P-for-Si substitution in layer 3 of a-Ti0.50(Si,Ge)0.50/Si0.5Ge0.5 interface sample 9 (site 2, NN: 2 Ge + 2 Si) by a tunnelling model on r2SCAN (VASP, relaxed) -> log10 of the specific contact resistance in Ω cm² -9.45
As substituting for Si in plane 5 (site 1, 4 Si neighbors) at the a-Ti0.50Si0.50/Si interface, wide sample 1 by a tunnelling model on r2SCAN (VASP, relaxed) -> log10 of the specific contact resistance in Ω cm² -9.51
substitutional P on Si site 1 of plane 4, with 4 Si nearest neighbors, in sample 3 of an amorphous Ti0.33Si0.67 contact to Si by a tunnelling model on HSE06 + spin-orbit coupling -> log10 of the specific contact resistance in Ω cm² -9.50
substitutional Se on Si site 1 of plane 2, with 4 Si nearest neighbors, in sample 21 of an amorphous Ti0.50Si0.50 contact to Si by a tunnelling model on r2SCAN (our DFT code, unrelaxed) -> log10 of the specific contact resistance in Ω cm² -9.52
B_Ge at the a-Ti0.50(Si,Ge)0.50/Si0.5Ge0.5 contact (plane 3, site 3, 2 Ge + 2 Si neighbours, sample 3) by a tunnelling model on HSE06 + spin-orbit coupling -> log10 of the specific contact resistance in Ω cm² -9.21
substitutional Ga on Si site 1 of plane 3, with 4 Si nearest neighbors, in sample 14 of an amorphous Ti0.50Si0.50 contact to Si by a tunnelling model on r2SCAN (VASP, relaxed) -> log10 of the specific contact resistance in Ω cm² -9.15
As replacing Ge in layer 2 at an amorphous Ti0.50(Si,Ge)0.50 contact to Si0.5Ge0.5 (sample 10, site 4, nearest neighbours: 2 Ti, 2 Ge, 1 Si) by a tunnelling model on r2SCAN (VASP, relaxed) -> log10 of the specific contact resistance in Ω cm² -9.30
Sn_Si in the film at the a-Ti0.33Si0.67/Si interface (sample 3, site 1, neighbors: 4 Si) by a tunnelling model on r2SCAN (VASP, relaxed, force limit: 0.01, k points: 4, spin orbit: False) -> log10 of the specific contact resistance in Ω cm² -9.01